Simulation summary

When Cu-doped CdTe (F-43m, 4.5×10²⁰ cm⁻³, 3.12% of Cd sites substituted) (periodic array of neutral dopants, at the undoped r2SCAN+rVV10 lattice, no spin-orbit coupling) is calculated with TASK on r2SCAN geometries (remark: not checked against measurements; the mass is rough, as the band is strongly mixed), the ratio of doped to pristine band group velocity at the Fermi level, with supercell folding corrected for is 0.87.
We ran DD-r2SCAN on Sn incorporated on the Ga sublattice paired with S incorporated on the As sublattice in zinc blende gallium(III) arsenide (in its lowest form at each charge) and found that its defect relaxation volume for q = 0 is 11.7 Å3, its rate of change of formation energy with (001) in-plane biaxial tensile strain at charge 0 is -63 meV/%, its rate of change of the formation energy with uniaxial-stress tensile strain along [110], q = 0, lowest value over orientations is -73 meV/% and its strain derivative of the defect formation energy for uniaxial stress along [110] (tensile strain positive), charge state 0, maximum over defect orientations is 11 meV/%.
When Cl-precovered Rh(211) (5.6 Cl per nm²) with adsorbed RhCl(CO)<sub>2</sub> (1.07 nm² cell) is calculated with rev-vdW-DF2 (remark: this method missed its lab check on clean surfaces; the layer rearranges into a higher form than its reference, and a lower one may exist), the adsorption energy, with more negative values meaning stronger binding is -3.15 eV.
We ran rev-vdW-DF2//r2SCAN+rVV10 on SiH<sub>2</sub>I<sub>2</sub> on fluorinated TiO<sub>2</sub>(101) (anatase) carrying 5.2 terminal F and 5.2 bridging F per square nanometre (coverage 0.86 per nm², reacted: split into SiH2FI (with F from the surface, unbound) and I (on Ti), 1 I-Si bond opened) (remark: not checked against measurements; other products may be lower) and found that its energy of reactive adsorption from the gas phase, negative for exothermic adsorption is -0.61 eV.
When the reaction Si-N + HBr → Si-Br + H-N of one molecule with one Si-N bond in non-crystalline SiBCN with 8 atom % H (represented by Si<sub>28</sub>B<sub>24</sub>N<sub>54</sub>C<sub>8</sub>H<sub>10</sub>) (at one 1.78 Å bond picked for a low transition state, with the attacked Si bonded to 3 N and 1 C, and the leaving N to 3 Si at angles of 107° and 119° to the bond) is calculated with PBE0-D3(BJ) on r2SCAN+rVV10 geometries (remark: the same calculation in r2SCAN+rVV10 missed its lab check on reaction energies; the glass is a bond-switching model; other bonds change too; this glass's gap and easiest reactions may be those of defects; the molecule splits at another bond first; the attacked bond doesn't fully break), the E(product) − E(empty glass) − E(free molecule) is -0.88 eV.
When gaseous ZnEt2(NCMe) (name: (acetonitrile)diethylzinc) is calculated with binary-encounter-Bethe (BEB) theory on G0W0 levels//ωB97X-D3(BJ) (remark: not checked against measurements), the Maxwellian-averaged ionization rate coefficient at an electron temperature of 2 eV is 7.6e-16 m³/s, the Maxwellian-averaged ionization rate coefficient at an electron temperature of 3 eV is 5.2e-15 m³/s, the Maxwellian-averaged ionization rate coefficient at an electron temperature of 5 eV is 3.1e-14 m³/s and the Maxwellian-averaged ionization rate coefficient at an electron temperature of 10 eV is 1.6e-13 m³/s.
We ran harmonic transition-state theory on rev-vdW-DF2 on the reaction Cu(P(CH3)3)(Cp)* → Cu(P(CH3)3)* + (Cp)* on Al-terminated θ-CuAl2(001) precovered with 2.7 CH3CH(CH2)CH3 per nm² (1.83 nm² cell) (remark: this method missed its lab check on clean surfaces' barriers; the surface itself rearranges; a bond is so stretched that an adsorbate may be little more than its pieces; the layer rearranges into a higher form than its reference, and a lower one may exist; the saddle has no imaginary mode on a rigid slab; the search may have missed a lower arrangement of the layer; may be too fast, as any rise to the separated fragments isn't counted) and found that its log10 of the rate constant of the forward reaction in s⁻¹ at 200 °C is 10.6, its log10 of the rate constant of the forward reaction in s⁻¹ at 300 °C is 11.0 and its log10 of the rate constant of the forward reaction in s⁻¹ at 400 °C is 11.2.
When an O atom (bonded to 4 Zn; 3.08 Å from the defect) at an O vacancy holding one H (charge +1; as H on metal; the missing O was bonded to 5 Zn; nearest metals Zn at 2.1 Å, Zn at 2.1 Å, Zn at 2.4 Å, Zn at 2.4 Å and Zn at 2.8 Å) in a-Ga-Zn-O (cation ratio Ga:Zn = 1:5) is calculated with HSE06 on r2SCAN geometries (remark: such values missed their lab check; a learned potential made the glass), the C_Q(¹⁷O) is -3.28 MHz.